DFT results

monoclinic PdV3O9 (C2/c) | r²SCAN | average Bader volume of Pd 12.0 Å^3 | average Bader volume of V 7.8 Å^3 | average Bader volume of O 17.0 Å^3
hexagonal TbCuSi (P63/mmc) | r²SCAN | average Bader volume of Tb 16.9 Å^3 | average Bader volume of Cu 16.7 Å^3 | average Bader volume of Si 22.4 Å^3